crystal, case, functional, remark, base-10 logarithm of the uptake rate on Cu(111) relative to SiO2 at 150 °C, base-10 logarithm of the uptake rate on Cu(111) relative to SiO2 at 250 °C
bare Cu(111) versus amorphous SiO2 with 4.1 OH per nm², "initial uptake of HfCl4 after the inhibitor 2,2,6,6-tetramethyl-3,5-heptanedione (enol) (100 Pa; a full layer wherever it stays), precursor at 10 Pa", transition-state theory on optB88-vdW//r2SCAN+rVV10 (no better than guessing on published processes), "r2SCAN+rVV10 missed its lab check on sticking probabilities; first steps on ideal surfaces, not a film's selectivity; one patch of a glass that a learned potential made; the slab has a lower form; this approach missed its lab check on selectivity; uptake on Cu(111) may be too high; uptake on SiO2 is rough", 0.0, 1.3